Calculated properties

## Ti4GaC3 MAX phase
DFT-r2SCAN results
K_0: 187 GPa

## Ti5C4N (space group C2/m)
DFT-r2SCAN results
K_0: 271 GPa

## Ag2MgSnTe4 (space group I-42m)
r²SCAN+rVV10 results
K_0: 43 GPa

## tantalum borate (space group I4_1/amd, #141)
DFT-r2SCAN results
K_0: 299 GPa

## ScHfRe3Al (space group R3m, #160)
DFT-r2SCAN results
K_0: 213 GPa

## B2 TaMo
DFT-r2SCAN results
K_0: 242 GPa

## ordered Sr0.75Ca0.25Bi3 (space group Pm, #6)
r²SCAN+rVV10 results
K_0: 35 GPa

## Ta3Ni4Pt2 (space group Immm, #71)
DFT-r2SCAN results
K_0: 245 GPa